formula, space group, system, functional, remark, r2SCAN dissociative adsorption energy of CO2 (adjacent fragments) [eV]
CrB-type LaGa(010) surface, -, -, r2SCAN, "on (010), C next to La, O to Ga and La", -2.53
monoclinic Hf2 Sb3 Te1(010) surface, Cm, -, r2SCAN, "on (010), next to Hf", -3.88
Sn3S, Pmm2, (010) surface, r2SCAN, "on the SnS side of (010), nearest to Sn", 0.93
tetragonal Ba1 Cu9 Si4(001) surface, I4/mcm, -, r2SCAN, "on (001), C next to Cu, O to Ba, Cu and Si", -1.10
hexagonal Co1 Re3(0001) surface, P6_3/mmc, -, r2SCAN, "on (0001), C next to Re, O to Co and Re", -2.21
monoclinic Ag2 Al1 Zn2(20-1) surface, C2/c, -, r2SCAN, "on (20−1), C next to Zn, O to Al and Zn", -0.24
C36 MgNi2, P63/mmc, (10-10) surface, r2SCAN, "on (10−10), C next to Ni, O to Mg and Ni", -1.84
Ti2GaN, P63/mmc, (10-10) surface, r2SCAN, "on (10−10), C nearest to Ga, O to Ga and Ti", -1.47
orthorhombic Ce1 Cu2 Si1(131) surface, Cmcm, -, r2SCAN, "on (131), C next to Cu, O to Ce and Cu", -2.68
hexagonal Co7 Mn1(0001) surface, P-6m2, -, r2SCAN, "on the MnCo3 side of (0001), C next to Co, O to Co and Mn", -1.17
tetragonal As3 Hf2 Si1(001) surface, P-4m2, -, r2SCAN, "on (001), C next to Hf, O to As and Hf", 1.24
YIn2Sn, P4/mmm, (111) surface, r2SCAN, "on (111), C nearest to In, O to In and Y", -0.11